Computed values

Task: estimate the DFT (r2SCAN) result for a neutral vacant Nb site (site 2 of 4) in trigonal Nb2CN (space group P3m1) (32 atoms/cell).
Answer: D(E) averaged from about 0.4 eV below to about 0.4 eV above EF 0.315 states/eV per atom

Task: estimate the DFT (r2SCAN) result for an As-for-Sb substitution in A15 V3Sb (1 out of 8).
Answer: unit-cell parameter a 4.881 Å, average distance from the dopant site to its 12 nearest neighbors 2.664 Å and relative variation of the volume per atom -1.424 %

Q: What does DFT (PBEsol) give for a (010) slab of orthorhombic K2PdS2 (space group Cmc21) (11.5 Å slab)?
A: The electron affinity χ is 2.8 eV.

Task: estimate the hybrid DFT (HSE06) result for a (100) slab of tetragonal MgBeSn2As4 (space group I-4) (5.8 Å slab).
Answer: electron affinity χ 4.0 eV

Q: What does hybrid DFT (HSE06) give for a (001) slab of orthorhombic Ta3WRu2 (space group Imma) (20.1 Å slab)?
A: The work function φ is 4.9 eV.

Task: estimate the SevenNet-0 (machine-learned potential) result for tetragonal ordered In0.8Ga0.2P (space group I-4m2).
Answer: lowest zone-center optical phonon frequency (negative if imaginary) 52.04 cm⁻¹

Q: What does DFT (PBEsol) give for a (010) slab of monoclinic Hf2NiGeSi (space group C2/m) (5.8 Å slab)?
A: The work function φ is 4.4 eV.

Q: What does r2SCAN+D3(BJ) give for a two-dimensional crystal of monoclinic TeS2 (space group C2) (4 ML)?
A: The CBM effective mass is 0.78 m_0.

Task: estimate the hybrid DFT (HSE06) result for a neutral vacant Au site (site 2 of 3) in monoclinic Au8In (space group C2/m) (27 atoms/cell).
Answer: D(E) averaged from about 0.4 eV below to about 0.4 eV above EF 0.245 states/eV per atom

Task: estimate the GAM result for rhombohedral LuTlS2 (space group R-3m).
Answer: calculated minimum direct energy gap 2.812 eV

Q: What does hybrid DFT (HSE06) give for tetragonal V2Al3 (space group P4/m)?
A: The D(E) averaged from about 0.4 eV below to about 0.4 eV above EF is 0.434 states/eV per atom.

Task: estimate the rVV10 result for Hf3PtS4Te4 (space group P2/m).
Answer: volume 27 Å3/atom

Q: What does DFT (PBEsol) give for a H-for-O substitution (site 4 of 4) in monoclinic Ba2ZnSi2O7 (space group C2/c) (1 out of 14)?
A: The net magnetic moment of the simulation cell (spin only) is 1 μ_B and the maximum site-projected spin moment is 0.097 μ_B.

Task: estimate the r2SCAN+rVV10 result for a (100) slab of monoclinic ordered CdS0.4Se0.6 (space group C2) (18.9 Å slab).
Answer: ionization potential (IP) 6.0 eV

Q: What does DFT (r2SCAN) give for Ga on a lattice site in cubic Ni (space group Fm-3m) (1 out of 27)?
A: The unit-cell parameter a is 3.485 Å, the average distance from the dopant site to its 12 nearest neighbors is 2.475 Å and the relative variation of the volume per atom is 0.772 %.

Q: What does DFT (r2SCAN) give for cubic Y3AlO (space group Pm-3m)?
A: The unit-cell parameter a is 4.720 Å.

Task: estimate the DFT (r2SCAN) result for a Sn-for-Bi substitution in rhombohedral NaBiZr2O6 (space group R3) (1 out of 4) (remark: doubtful: the cell isn't fully relaxed).
Answer: energy of substitution 0.4 eV

Task: estimate the PET-MAD-S 1.6 (machine-learned potential) result for a (010) slab of orthorhombic TaW3Mo4 (space group Immm) (6.7 Å slab).
Answer: γ_surf 3.2 J/m2

Q: What does DFT (r2SCAN) give for a (11-20) slab of rhombohedral B2PSb (space group R3m) (5.2 Å slab)?
A: The work function φ is 5.5 eV.

Task: estimate the DFT (LDA) result for orthorhombic CuBiTe3 (space group Cmc21).
Answer: calculated energy gap 0.2 eV

Task: estimate the r2SCAN+rVV10 result for monoclinic Na3CrSiCO7 (space group P21/m).
Answer: maximum site-projected spin moment 2.516 μ_B

Task: estimate the HISS result for rhombohedral CdAlSbS (space group R3m).
Answer: calculated energy gap 1.3 eV

Task: estimate the hybrid DFT (HSE06) result for the (110) surface of MgScNiCu (space group F-43m) (8.8 Å film).
Answer: calculated energy gap 0.0 eV

Task: estimate the hybrid DFT (HSE06) result for wurtzite-stannite Cu2HgSiS4.
Answer: formation energy per atom -0.5 eV/atom

Q: What does SevenNet-l3i5 (machine-learned potential) give for the (11-20) surface of NiSn (space group P63/mmc) (13.7 Å film)?
A: The γ_surf is 1.0 J/m2.

Task: estimate the r2SCAN+rVV10 result for a (11-20) slab of trigonal NiAgCu2Al6 (space group P3m1) (4.1 Å slab).
Answer: D(E) averaged from about 0.2 eV below to about 0.2 eV above EF 0.325 states/eV per atom

Task: estimate the DFT (PBEsol) result for rhombohedral Y17SbB36 (space group R-3m).
Answer: D(E) averaged from about 0.4 eV below to about 0.4 eV above EF 0.306 states/eV per atom

Task: estimate the hybrid DFT (HSE06) result for a (110) slab of tetragonal La3ZnIn2 (space group P4/mmm) (8.0 Å slab).
Answer: D(E) averaged from about 0.2 eV below to about 0.2 eV above EF 0.946 states/eV per atom

Task: estimate the DFT (LDA) result for a (111) slab of cubic Co3Ni (space group Pm-3m) (8.0 Å slab).
Answer: net spin moment 1.4 μ_B/atom

Q: What does r2SCAN50 give for orthorhombic InS?
A: The calculated energy gap is 3.8 eV.
In experiments on it, the band gap is 2.07 eV (orthorhombic, 4.2 K).

Q: What does hybrid DFT (HSE06) give for LiSr3Ru2O9 (space group P-3)?
A: The D(E) averaged from about 0.4 eV below to about 0.4 eV above EF is 0.413 states/eV per atom.

Task: estimate the hybrid DFT (HSE06) result for a (100) slab of orthorhombic ThCrS3 (space group Pnma) (3.5 Å slab) (remark: not the ground state).
Answer: net spin moment 0.8 μ_B/atom